DFT results

[AM05] monoclinic GeSiAs₂O (010) (Cc), d_slab = 9.5 Å: workfunction = 4.98 eV
[PBEsol] C14 HfAl₂ (101̄0) (P6₃/mmc), d_slab = 4.5 Å: workfunction = 3.93 eV
[PBE] tetragonal CoGa₃ (100) (P4₂/mnm), d_slab = 6.3 Å: workfunction = 4.22 eV
[PBEsol] tetragonal InGaSe₂ (110) (P4/mmm), d_slab = 5.7 Å: workfunction = 4.45 eV
[LDA] MoReSe4 (Cm), sheet, 1 layer: workfunction = 4.74 eV
[PBEsol] orthorhombic SrRuO₃ (001) (Pnma), d_slab = 8.3 Å: workfunction = 4.54 eV; vs observed: SrRuO3 (perovskite, Pnma): work function 5.2 eV
[r²SCAN] monoclinic SrCu₂N₂ (110) (P2/m), d_slab = 7.5 Å: workfunction = 3.40 eV
[PBEsol] rhombohedral Co₂PtNi₂ (112̄0) (R3m), d_slab = 3.9 Å: workfunction = 4.82 eV
[PBEsol] orthorhombic Ta₂NbSi₆ (001) (C222), d_slab = 6.6 Å: workfunction = 4.24 eV
[PBE] orthorhombic SnGe (001) (Pmma), 12.5 Å film with H-terminated surfaces: workfunction = 4.62 eV
[PBEsol] cubic PdSi (001) (P2₁3), d_slab = 7.3 Å: workfunction = 4.67 eV
[PBEsol] orthorhombic FeCoAs₂ (010) (Pmn2₁), d_slab = 5.2 Å (remark: doubtful): workfunction = 4.89 eV
[PBE] monoclinic Pt₂SSe₂Te (010) (Cm), d_slab = 5.7 Å: workfunction = 5.07 eV
[PBEsol] CoB (Pnma), (100) surface, 5.1 Å film: workfunction = 4.43 eV
[PBE] rutile-type IrO₂ (001), d_slab = 4.7 Å: workfunction = 4.73 eV
[PBEsol] orthorhombic ThWB₄ (010) (Cmmm), d_slab = 9.6 Å: workfunction = 3.18 eV